Computed values

| Crystal | System | Method | Remark | Thermodynamically stable charge state for all Fermi levels in the gap of amorphous InGaZnO₄ [e] |
|---|---|---|---|---|
| interstitial In near the interface of amorphous SiO2 on amorphous InGaZnO4 (model 2) | 5.1 Å into the amorphous InGaZnO4 from interface 1, bonded to 5 O at charge +3 | HISS | one site in one model; shallow levels aren't counted; includes a wider rearrangement of the stack; the defect moves or rebonds away from this site | 3 |